Computed values

Crystal	Symmetry	Case	Method	Remark	Result
Y2LaMg5	I4/mmm	-	r²SCAN	-	electronic DOS in a window of about ±0.4 eV centered on the Fermi energy 0.715 states/eV per atom
(10-11) Zr2Mg surface	C2/m	film 8.2 angstroms in thickness	HSE	-	work function Φ 3.77 eV
Ir8V	I4/mmm	neutral vacancy on the Ir sublattice (v_Ir) (next to 10 Ir and 2 V), supercell size: 27 atoms, chemical potential limit: V-rich	r2SCAN+SOC	doubtful: it includes the strain energy of another functional's geometry	E_form 2.16 eV
Al2GaN2As	P1	-	HSE	-	electronic DOS in a window of about ±0.4 eV centered on the Fermi energy 0.037 states/eV per atom
(11-20) SnGa2Au2Sr surface	P-3m1	film 4.5 angstroms in thickness	r2SCAN+SOC	-	work function Φ 3.98 eV
Sb6S3Se2Te4	Cm	-	r2SCAN+rVV10	doubtful: it includes the strain energy of another functional's geometry	formation energy -0.20 eV atom⁻¹
Sc2InN3	Pmmm	Cd substituting for In, 1 in 4	GGA-PBEsol	-	substitution energy E_sub 1.56 eV
CdBa2PoO6	Fm-3m	-	LDA	-	calculated maximum gap around the Fermi energy 1.499 eV; calculated E_gap (HOMO-LUMO) 0.000 eV
InGaSTe	P-6m2	neutral Te-on-S antisite, 32-atom cell, from the pure elements	GGA-PBEsol	doubtful: it includes the strain energy of another functional's geometry	E_form 0.33 eV
ordered Sn0.3Ge0.1Si0.6	R3m	-	HSE12s	-	calculated maximum gap around the Fermi energy 0.396 eV; calculated E_gap (HOMO-LUMO) 0.396 eV
Au3Pd12Sb	P4/mmm	Pt substitutional on Au (Pt_Au) (site 1 of 2), 1 of 6 replaced	r²SCAN	-	unit-cell parameter a 3.996 angstrom; c 15.65 angstrom; average nearest-neighbor distance at the 12-coordinate dopant site 2.779 angstrom; per-atom volume change ΔV/V_0 -0.435 %
GaBa6Sb2	P31m	neutral O interstitial (O_i), 27-atom supercell	GGA-PBEsol	-	electronic DOS in a window of about ±0.4 eV centered on the Fermi energy 0.733 states/eV per atom
(010) InCd2CuSe4 surface	Cm	film 6.3 angstroms in thickness	HISS	-	electron affinity 3.99 eV
MnPt3Cu	Cmcm	(010) surface, 9.2 Å film	GGA-PBEsol	not the ground state	surface energy γ 1.92 J/m2
Co5Ru7	P3m1	Fe substitutional on Ru (Fe_Ru) (site 5 of 7), 4.76% Fe substitution	r²SCAN	not the ground state	unit-cell parameter a 2.645 angstrom; c 24.77 angstrom; average nearest-neighbor distance at the 12-coordinate dopant site 2.609 angstrom; per-atom volume change ΔV/V_0 -0.420 %
(110) Ni5Ti3 surface	P4/mmm	film 8.7 angstroms in thickness	GGA-PBEsol	-	electronic DOS in a window of about ±0.2 eV centered on the Fermi energy 0.818 states/eV per atom